* grattarolaite (Fe3PO7) (space group R3m), -2.25% biaxial strain in the (0001) plane: PBEsol (remark: not the ground state) magnetic moment 1.36 μ_B/atom
* SnSi2 (space group No. 156): LDA (remark: doubtful: the gap is so narrow that the bands may be crossed or inverted) calculated direct band gap 0.131 eV
* Ge8SSe7 (space group No. 6), +3% (001) biaxial strain: rev-vdW-DF2 d_max from Ge to its first coordination shell 2.635 angstrom, out-of-plane strain normal to (001) -1.206 %
* Sn3PdAu2 (space group No. 167): PBEsol volume per atom 21.4 A^3/atom